DFT results

## Bi₂Pd₂HfMg in I4̄2d, no. 122
r²SCAN results
density of states at the Fermi energy including spin-orbit interaction: 0.02 per eV per atom

## SmTl3 in Pm-3m
r²SCAN results
density of states at the Fermi energy including spin-orbit interaction: 0.57 per eV per atom

## NiFe₄Hf₅ in P4/mmm, no. 123
r²SCAN results
density of states at the Fermi energy including spin-orbit interaction: 0.43 per eV per atom
E_coh with spin-orbit coupling: 5.51 eV/atom

## PdRh2Te6 in P-31m
r2SCAN+rVV10 results
density of states at the Fermi energy including spin-orbit interaction: 0.40 per eV per atom

## AlAuPt₂ in P4/mmm, no. 123
r²SCAN results
density of states at the Fermi energy including spin-orbit interaction: 0.25 per eV per atom

## Pt₄Y₃La₂ in P2₁/c, no. 14
r²SCAN results
density of states at the Fermi energy including spin-orbit interaction: 0.71 per eV per atom
E_coh with spin-orbit coupling: 5.70 eV/atom

## GaZnIrRh in F4̄3m, no. 216
r²SCAN results
density of states at the Fermi energy including spin-orbit interaction: 0.25 per eV per atom

## Ni₃TaTi in C2/m, no. 12
r²SCAN results
density of states at the Fermi energy including spin-orbit interaction: 0.55 per eV per atom
E_coh with spin-orbit coupling: 5.49 eV/atom

## MgPd3Au12 in P4/mmm
r²SCAN results
density of states at the Fermi energy including spin-orbit interaction: 0.33 per eV per atom

## Tl2PaNpSe4 in P2/m
r2SCAN+rVV10 results
density of states at the Fermi energy including spin-orbit interaction: 0.49 per eV per atom

## AgHf₂Sc₂ in I4/mmm, no. 139
r²SCAN results
density of states at the Fermi energy including spin-orbit interaction: 1.01 per eV per atom

## ZnCu₁₄Pt in Amm2, no. 38
r²SCAN results
density of states at the Fermi energy including spin-orbit interaction: 0.25 per eV per atom
E_coh with spin-orbit coupling: 3.88 eV/atom

## USi2 in I41/amd
r²SCAN results
density of states at the Fermi energy including spin-orbit interaction: 0.72 per eV per atom

## CoHfSc₂ in Pnma, no. 62
r²SCAN results
density of states at the Fermi energy including spin-orbit interaction: 0.94 per eV per atom
E_coh with spin-orbit coupling: 4.78 eV/atom

## HfSc₂Y in C2/m, no. 12
r²SCAN results
density of states at the Fermi energy including spin-orbit interaction: 1.00 per eV per atom
E_coh with spin-orbit coupling: 4.45 eV/atom

## Ga₄PdIr₃ in P4/mmm, no. 123
r²SCAN results
density of states at the Fermi energy including spin-orbit interaction: 0.37 per eV per atom